Simulation summary

ωB97M-V//ωB97X-D3(BJ) run on gas-phase conversion of PtCl2(CO)2 to Pt(SiHCl2)Cl(CO)2 via silylation by SiH2Cl2 with release of HCl (remark: not checked against measurements) finished: enthalpy change from reactants to products at 298 K = -37.8 kJ mol⁻¹, Δ_rG(100 °C, 1 bar) = -33.6 kJ mol⁻¹, Δ_rG(200 °C, 1 bar) = -31.9 kJ mol⁻¹, Δ_rG(300 °C, 1 bar) = -30.2 kJ mol⁻¹, Δ_rG(400 °C, 1 bar) = -28.4 kJ mol⁻¹
CCSD(T)//ωB97X-D3(BJ) run on reaction ZrF4(g) + SiH3N(CH3)2(g) → Zr(N(CH3)2)F3(g) + SiH3F(g) (ligand exchange) (remark: not checked against measurements) finished: enthalpy change from reactants to products at 298 K = 15.1 kJ mol⁻¹
ωB97M-V//PBE0-D3(BJ) run on gas-phase reaction AlH2(dmap) → AlH2 + dmap, dmap: 1-dimethylamino-2-propoxide (remark: not checked against measurements) finished: molar enthalpy of reaction at 298 K = 584.6 kJ mol⁻¹
r2SCAN+rVV10//PBE0-D3(BJ) run on gas-phase reaction Al(CH3)2Cp → Al(cyclo[CCHCHCHCH])(CH3) + CH4 (remark: not checked against measurements) finished: molar enthalpy of reaction at 298 K = 203.6 kJ mol⁻¹
PW6B95-D3(BJ)//ωB97X-D3(BJ) run on gas-phase protolysis Ir(C2H4)2Cp + HCOOH → Ir(C2H4)2(HCOO) + CpH (remark: the same calculation in ωB97M-V missed its lab check on transition metals' reaction enthalpies) finished: enthalpy change from reactants to products at 298 K = 100.9 kJ mol⁻¹
ωB97M-V//PBE0-D3(BJ) run on gas-phase reaction SiH3Cl + HF → SiH2FCl + H2 finished: reaction enthalpy change, ΔH_rxn (298 K) = -125.6 kJ mol⁻¹, free energy change ΔG for the reaction at 298 K, 1 bar = -122 kJ mol⁻¹, free energy change ΔG for the reaction at 500 K, 1 bar = -119 kJ mol⁻¹, free energy change ΔG for the reaction at 700 K, 1 bar = -118 kJ mol⁻¹
r2SCAN-D4//ωB97X-D3(BJ) run on gas-phase oxidative addition CoCp(CO) + CH3CH2I → Co(C2H5)CpI(CO) (remark: the same calculation in ωB97M-V missed its lab check on transition metals' reaction enthalpies) finished: enthalpy change from reactants to products at 298 K = -123.9 kJ mol⁻¹
r2SCAN-D4//ωB97X-D3(BJ) run on gas-phase ligand exchange between BCl3 and AlH(CH3)2 to form BHCl2 and Al(CH3)2Cl (remark: not checked against measurements) finished: enthalpy change from reactants to products at 298 K = -99.0 kJ mol⁻¹